Compound  Case  Method  Remark  Result
adsorbate-free β-Ga2O3(010)  Al atom (in AlCl2; bonded to 2 Cl, and to 2 O of the surface) of reacted AlCl3 (split into AlCl2 (on Ga and O) and Cl (on Ga)), adsorbate coverage of 0.73 per nm²  HSE06 ΔSCF on r2SCAN+rVV10 geometries  its lab check passed, but had no case like this; the surface is metastable, as it has a lower form; its calibration, in a metal, may not carry over; other products may be lower  E_B(Al 2p3/2) (adsorbate-free surface E_vac = 0, calibrated to one experimental line) 80.81 eV
clean (10-10) surface of AlN  surface Al atom (bonded to 3 N, and to N of the adsorbate; level with the adsorbate-free surface's top heavy atom; one of 3 alike) beside the adsorbed product of the step Ti(NMe2)4 → Ti(NMe2)3* + NMe2*, adsorbate coverage of 1.08 per nm²  PBEsol ΔSCF on r2SCAN+rVV10 geometries  its lab check passed, but had no case like this; its calibration, in a metal, may not carry over; the product may have lower forms  E_B(Al 2p3/2) (adsorbate-free surface E_vac = 0, calibrated to one experimental line) 77.79 eV
amorphous Al2O3 with 7.2 F per nm²  surface Al atom (bonded to 3 O and F, and to F of the adsorbate; 3.2 Å below the adsorbate-free surface's top heavy atom) beside reacted F2 (split into 2 × F (on Al)), coverage 0.90 per nm²  PBEsol ΔSCF on r2SCAN+rVV10 geometries  its lab check passed, but had no case like this; one small patch, and a learned potential made the glass; the surface is metastable, as it has a lower form; its calibration, in a metal, may not carry over; other products may be lower  E_B(Al 2p3/2) (adsorbate-free surface E_vac = 0, calibrated to one experimental line) 81.73 eV
Si0.5Ge0.5(100) with all dimers as OH–Si–Ge–H, alternating in orientation along the row  Al atom (in C2H6Al; bonded to 2 C, and to O of the surface) of the adsorbed product of the step O-H* + AlMe3 → O-AlMe2* + CH4, adsorbate coverage of 0.82 per nm²  PBEsol ΔSCF on r2SCAN+rVV10 geometries  its lab check passed, but had no case like this; one random arrangement of the alloy; its calibration, in a metal, may not carry over; the product may have lower forms  E_B(Al 2p3/2) (adsorbate-free surface E_vac = 0, calibrated to one experimental line) 78.47 eV
pristine Al(111)  surface Al atom (bonded to 5 Al, and to C of the adsorbate; 0.4 Å above the adsorbate-free surface's top heavy atom) beside reacted Mo(CO)6 (split into C6MoO5 (on Al) and O (on Al)), adsorbate coverage of 0.91 per nm²  r2SCAN ΔSCF on r2SCAN+rVV10 geometries  its lab check passed, but had no case like this; other products may be lower  Al 2p3/2 core-level binding energy relative to E_F (calibrated against one experimental peak) 72.55 eV; Al 2p3/2 binding energy shift relative to the substrate peak -0.10 eV; initial-state contribution to the Al 2p3/2 core-level shift relative to the substrate peak -0.22 eV; final-state (screening) contribution to the Al 2p3/2 binding energy shift from the substrate line 0.12 eV
amorphous Ta2O5 with 4.7 OH groups/nm²  Al atom (in AlCl; bonded to Cl, and to 3 O of the surface) of the adsorbed product of the step O-H* + O-AlMeCl* → (O)2AlCl* + CH4 (earlier: AlMe2Cl monomer binds at O-H and loses Me as CH4), adsorbate coverage of 0.79 per nm²  HSE06 ΔSCF on r2SCAN+rVV10 geometries  its lab check passed, but had no case like this; one small patch, and a learned potential made the glass; the surface is metastable, as it has a lower form; its calibration, in a metal, may not carry over; the product may have lower forms  E_B(Al 2p3/2) (adsorbate-free surface E_vac = 0, calibrated to one experimental line) 79.26 eV